DFT results

Crystal  Space group  System  Theory  Remark  Result
Ru4Ir5  I4/mmm  -  DFT (PBEsol)  -  density of states within about 0.2 eV of the Fermi energy 0.880 states/eV per atom; G_Hill 247.3 GPa; polycrystalline Young's modulus (Hill) 607.1 GPa; c11 728.0 GPa; c12 140.2 GPa; c13 245.4 GPa
AgCu3(110) surface  Imma  7.9 Å film  r²SCAN+D3(BJ)-ATM+SOC  -  density of states within about 0.2 eV of the Fermi energy 0.318 states/eV per atom
Zr3Ta2AlC2(11-20) surface  P3m1  6.3 Å film  HSE06 hybrid DFT  -  density of states within about 0.2 eV of the Fermi energy 0.447 states/eV per atom
Ni4GeSi3(010) surface  Pmn21  10.4 Å film  DFT (PBEsol)  doubtful  density of states within about 0.2 eV of the Fermi energy 0.401 states/eV per atom
ZrTiTe3(100) surface  P21/m  13.5 Å film  DFT (PBEsol)  -  density of states within about 0.2 eV of the Fermi energy 0.788 states/eV per atom
Zr3Ir2PdAl3  -  (10-10)-cut slab, about 12 Å thick (on the ordered crystal's own axes)  DFT-LDA  -  density of states within about 0.2 eV of the Fermi energy 0.685 states/eV per atom
Ru4Ni(010) surface  Immm  3.7 Å film  DFT-LDA  -  density of states within about 0.2 eV of the Fermi energy 1.818 states/eV per atom
Zr2TiSe6  P-31m  freestanding sheet, 2 layers  vdW-DF3-opt2  -  density of states within about 0.2 eV of the Fermi energy 0.148 states/eV per atom